Simulation summary

- β-Si3N4(0001) with 6.0 NH2 and 6.0 NH per nm², N atom (in C3H12HfN3; bonded to 2 H and Hf; one of 2 alike) of the adsorbed product of the step N-Hf(NH2)(NEtMe)2* + NH3 → N-Hf(NH2)2(NEtMe)* + HNEtMe (earlier: Hf(NEtMe)4 binds at N-H and loses NEtMe as HNEtMe, then NH3 replaces the grafted group's NEtMe with NH2, releasing HNEtMe), coverage 0.67 per nm²: PBEsol ΔSCF on r²SCAN+rVV10 geometries (remark: not checked against measurements; the product may have lower forms) E_B(N 1s) − E_B(N 1s of N bonded to 3 H in gas-phase NH3) -4.09 eV